Simulation summary

La8AsP3Se4 [C2] was studied in DFT-r2SCAN, where its DOS within ~0.4 eV of E_F equals 0.401 states/eV per atom and its mixing energy relative to La2AsSe and La2PSe in the C2/c structure equals 0.642 meV/atom.
Within HSEsol, a Hf dopant on a Nb site in niobium germanide Nb2Ge [I4/mcm] (1 of 16 replaced) is found to have a DOS within ~0.4 eV of E_F of 0.515 states/eV per atom.
A neutral P vacancy in BaScP2O8 [P-3m1] (36-atom supercell) was studied in r²SCAN+SOC, where its DOS within ~0.4 eV of E_F equals 0.577 states/eV per atom.
A Ni dopant on a Pd site in palladium boride Pd2B [Pnnm] (Ni doping level: 12.5%) was studied in DFT-r2SCAN, where its DOS within ~0.4 eV of E_F equals 0.272 states/eV per atom.
Within DFT (LDA), Sc4AlN3 [P63/mmc] is found to have a DOS within ~0.4 eV of E_F of 0.285 states/eV per atom.
Within HISS, a neutral Ga vacancy in Ag-Ga-Al compound AgGa2Al5 [C2/m] (32-atom supercell) is found to have a DOS within ~0.4 eV of E_F of 0.302 states/eV per atom.
MgPtAl [Pnma] was studied in DFT-HSE06, where its DOS within ~0.4 eV of E_F equals 0.291 states/eV per atom.
Within DFT (LDA), a S dopant on an As site (next to 6 In) in In5AlAs3Sb3 [Amm2] (1 of 12 replaced) is found to have a DOS within ~0.4 eV of E_F of 0.369 states/eV per atom.